Compound; Symmetry; Functional; Result
GaAl₂Zn₆V₃; C2/m; r²SCAN; "mean nearest-neighbour (NN) distance of gallium for a coordination number of 12 2.689 Å; mean nearest-neighbour (NN) distance of aluminum for a coordination number of 12 2.686 Å"
GaIn₂Co₃Sc₆; Cmmm; GGA-PBEsol; mean nearest-neighbour (NN) distance of gallium for a coordination number of 12 3.057 Å